Calculated properties

When lone Sn in HfO2, 2 nm on 1.3 nm of SiO2 is calculated with DFT-HSE06, the binding energy is 0.000 eV.